DFT results

Task: estimate the r²SCAN shifted to the HSE06 gap result for RbCuPdSe5 in P21/m.
Answer: refractive index at 589 nm (at 28° from a) 3.42, refractive index at 589 nm (at 40° from c) 4.19 and refractive index at 589 nm (along b) 4.43

Task: estimate the r²SCAN+rVV10 shifted to the HSE06 gap result for RbLaSiSe4 in P21/m.
Answer: refractive index at 589 nm (at 30° from c) 2.37, refractive index at 589 nm (along b) 2.47 and refractive index at 589 nm (at 11° from a) 2.50